Computed values

compound  space group  case  theory  result
Al3Mo2Cu  P4/mmm, no. 123  in the Ti3Mo2Cu lattice  r²SCAN  mean distance to the nearest neighbour 2.694 Å; mean distance from the Al site to its 14 nearest neighbours 2.891 Å
Al5N3As2  R3m, no. 160  in the Ga5N3As2 lattice  PBEsol  mean distance to the nearest neighbour 2.054 Å; mean distance from the Al site to its first shell of neighbours 2.120 Å
Mg3Ga2O6  R3m, no. 160  in the Mg3In2O6 lattice  HSE06  mean distance to the nearest neighbour 2.037 Å; mean distance from the Ga site to its first shell of neighbours 2.094 Å
A15 Ta3Au  -  +2.4% [110] uniaxial strain, lateral dimensions fixed  r²SCAN  mean distance to the nearest neighbour 2.699 Å; shortest distance from Ta to its first shell of neighbours 2.608 Å; longest distance from Ta to its first shell of neighbours 3.269 Å
CrPd6In  P4/mmm, no. 123  +1.5% [100] uniaxial strain, lateral dimensions fixed  PBEsol  mean distance to the nearest neighbour 2.720 Å; shortest distance from Cr to its first shell of neighbours 2.697 Å; longest distance from Cr to its first shell of neighbours 2.779 Å
Au3TaTe4  P-42m  +2% biaxial strain in the (001) plane, other dimensions held  r²SCAN  mean distance to the nearest neighbour 2.725 Å; shortest distance from Ta to its first shell of neighbours 2.660 Å; longest distance from Ta to its first shell of neighbours 3.038 Å
SrPbSnO4  Cmcm, no. 63  in the SrCaSnO4 lattice  HSE06  mean distance to the nearest neighbour 2.103 Å; mean distance from the Pb site to its first shell of neighbours 2.273 Å
yttrium sulfide  Fddd, no. 70  in the Sc2S3 lattice  r²SCAN  mean distance to the nearest neighbour 2.603 Å; mean distance from the Y site to its 6 nearest neighbours 2.631 Å
Lu5IrIn4  P4/mmm  on the lattice of Sc5IrIn4  r²SCAN  mean distance to the nearest neighbour 3.027 Å; mean distance from the Lu site to its first shell of neighbours 3.089 Å
Ir4SiGe  Pmn21  on the lattice of Co4SiGe  r²SCAN  mean distance to the nearest neighbour 2.317 Å; mean distance from the Ir site to its 13 nearest neighbours 2.544 Å
ScLiAlSn  Pmmm, no. 47  in the ScAgAlSn lattice  r²SCAN  mean distance to the nearest neighbour 2.976 Å; mean distance from the Li site to its 12 nearest neighbours 3.017 Å
CrRh2Se4  C2/m, no. 12  120° spin-spiral state  PBEsol  mean distance to the nearest neighbour 2.469 Å